1. HfV3P2 (I4mm, tetragonal): r2SCAN cell parameter a 3.552 angstrom, unit-cell parameter c 13.27 angstrom, mass per unit volume 7.802 g cm⁻³, mean nearest-neighbour (NN) spacing 2.501 angstrom, shortest Hf–neighbor distance in the first coordination shell 2.513 angstrom, distance from hafnium to the furthest atom in its first coordination sphere 2.587 angstrom
2. PbCaS2 (R-3m): HISS calculated bandgap energy 2.7 eV